DFT results

Q: What does r²SCAN give for a neutral O vacancy in NiHf(BO3)2 (space group R-3)?
A: The change in total supercell magnetisation on introducing a vacancy is 0.00 μB.

Q: What does r2SCAN+rVV10 give for a neutral S vacancy (VS) in rhombohedral Sr3Cd2As2S2 (space group R-3m)?
A: The change in total supercell magnetisation on introducing a vacancy is 0.00 μB.

Q: What does r²SCAN give for a neutral Nb vacancy (VNb) in monoclinic CaYFeNbO6 (space group P21)?
A: The change in total supercell magnetisation on introducing a vacancy is 0.20 μB.

Task: estimate the r²SCAN result for a neutral Gd vacancy (VGd) in triclinic Gd12Al12O35 (space group P1).
Answer: change in total supercell magnetisation on introducing a vacancy 6 μB

Task: estimate the r2SCAN+rVV10 result for a neutral In vacancy (VIn) in monoclinic In8Te12S3 (space group C2/c).
Answer: change in total supercell magnetisation on introducing a vacancy 0.95 μB

Q: What does r²SCAN give for a neutral Pd vacancy (VPd) in orthorhombic TaPd2Cu (space group Pmmn)?
A: The change in total supercell magnetisation on introducing a vacancy is 0.00 μB.

Task: estimate the r²SCAN result for a neutral Sr vacancy (VSr) in orthorhombic Sr3Ag2As3 (space group Cmcm).
Answer: change in total supercell magnetisation on introducing a vacancy 0.00 μB

Q: What does r²SCAN give for a neutral C vacancy (Vac_C) in monoclinic Ti5V4C6 (space group P21/m)?
A: The change in total supercell magnetisation on introducing a vacancy is 0.79 μB.